DFT results

tetragonal Pa2Ga in #140 by PBE → net magnetic moment 0.0 μB per atom